At the r2SCAN on r2SCAN+rVV10 geometries level, an O atom (bonded to 2 H, and to Hf of the surface; donating an H bond to O) of intact adsorbed H2O on surface-hydroxylated m-HfO2(-111) (2.3 OH_t and 2.3 OH_br per nm²) (coverage 0.76 per nm²) shows a Bader charge of O (ground state) of -1.32 e, a Bader charge of O (with the core hole, counting its charge) of -0.89 e and an adsorbate's gain of Bader electrons with the core hole (which overstates the charge transfer) of 0.21.
At the r2SCAN on r2SCAN+rVV10 geometries level, a surface O atom (bonded to Si, and to Si of the adsorbate; 0.8 Å below the adsorbate-free surface's top heavy atom) beside reacted SiCl4 (split into Cl3Si (on O) and Cl (on Si)) on dried amorphous SiO2 surface with strained, exposed Si and a free OH density of 1.4 nm⁻² (coverage 0.69 per nm²) (remark: one small patch, and a learned potential made the glass; the surface is metastable, as it has a lower form; other products may be lower) shows a Bader charge of O (ground state) of -1.61 e and a Bader charge of O (with the core hole, counting its charge) of -0.91 e.
According to r²SCAN, tin substituting for aluminum in α-Al2O3 (R-3c) (charge +1, atom: O with 3 Al at 1.85 to 2.02 Å and 1 Sn at 1.97 Å, 2.0 Å from the defect) has a Bader charge of O (ground state) of -1.53 e and a change in the Bader charge of O (from the perfect crystal) of 0.14 e.